## MoNb₂Zr₂C₅ (space group R3̄m, rhombohedral), (112̄0) biaxial strain, ε∥ = +3%, ε⊥ = 0
MACE-MPA-0 (machine-learned potential) results
ΔE vs. the undeformed cell: 43.15 meV per atom
mean in-plane normal stress in the tension-positive convention: 18.07 GPa

## VTi₃O₆ (space group R3, rhombohedral), +2.25% axial strain along [112̄0] at fixed cross-section
MACE-MPA-0 (machine-learned potential) results
ΔE vs. the undeformed cell: 4.497 meV per atom
tension-positive uniaxial stress: 5.944 GPa

## In₃PAs₂ (space group Pmm2, orthorhombic), (001) plane strained biaxially by -2%
DFT (PBEsol) results
ΔE vs. the undeformed cell: 5.557 meV per atom
mean in-plane normal stress in the tension-positive convention: -1.669 GPa

## K₂HF (space group P4/mmm, tetragonal), (110) plane strained biaxially by +1%
PET-MAD-S 1.6 (machine-learned potential) results
ΔE vs. the undeformed cell: 0.780 meV per atom
mean in-plane normal stress in the tension-positive convention: 0.590 GPa

## Mo₃WS₆Te₂ (space group Imm2, orthorhombic), (010) plane strained biaxially by -3%
rev-vdW-DF2 results
ΔE vs. the undeformed cell: 28.24 meV per atom
mean in-plane normal stress in the tension-positive convention: -7.628 GPa

## Sc₃Y₂N₅ (space group C2/m, monoclinic), [100] axis strained uniaxially by +3%
PET-OMAD-S (machine-learned potential) results
ΔE vs. the undeformed cell: 11.10 meV per atom
tension-positive uniaxial stress: 9.564 GPa

## ordered ZnSe₀.₅Te₀.₅ (space group P3m1, trigonal), [0001] axis strained uniaxially by -1.2%
PET-OMat-S+D3(BJ) (machine-learned potential) results
ΔE vs. the undeformed cell: 1.095 meV per atom
tension-positive uniaxial stress: -1.130 GPa

## 2H-carborundum, [11̄00] axis strained uniaxially by +1.2%
EDIP (force field) results
ΔE vs. the undeformed cell: 1.739 meV per atom
tension-positive uniaxial stress: 4.506 GPa

## spinel zinc indate (space group Fd3̄m, cubic), (001) plane strained biaxially by +1%
MACE-MPA-0 (machine-learned potential) results
ΔE vs. the undeformed cell: 1.491 meV per atom
mean in-plane normal stress in the tension-positive convention: 1.797 GPa

## Pb₃Se₂Te (space group C2/m, monoclinic), (001) plane strained biaxially by +1%
PET-OMat-S (machine-learned potential) results
ΔE vs. the undeformed cell: 1.309 meV per atom
mean in-plane normal stress in the tension-positive convention: 0.641 GPa

## Ga₂CuInO₄ (space group P6̄m2, hexagonal), under +1.12% shear between [0001] and [112̄0]
r2SCAN meta-GGA results
ΔE vs. the undeformed cell: 0.192 meV per atom
shearing stress (τ): 0.468 GPa

## cubic AlPt₃, [110] axis strained uniaxially by +3%
PET-OMat-S (machine-learned potential) results
ΔE vs. the undeformed cell: 7.447 meV per atom
tension-positive uniaxial stress: 4.814 GPa